r2SCAN molecular dynamics run on fluorinated monoclinic HfO2(001) surface with 7.6 bridging fluorine atoms per square nanometre, recoil ejection of Hf from the surface, kick 50° from the outward normal at a random open azimuth to the Hf atom, which has 4 Hf-O and 2 Hf-F bonds to the surface and lies 1.13 Å below the highest atom, 1.06 nm² cell at 0 K, one trajectory after a recoil of 36.23 eV (remark: may be off, as the trajectory didn't conserve energy well) finished: angle of its flight from the normal (as the HfO2 comes clear) = 67 degrees, kinetic energy of its lateral motion (as the HfO2 comes clear) = 8.63 eV, kinetic energy of its rotation and vibration (as the HfO2 comes clear) = 2.41 eV, kinetic energy of the slab (as the HfO2 comes clear) = 4.69 eV, largest displacement in the slab (as the HfO2 comes clear) = 1.64 Å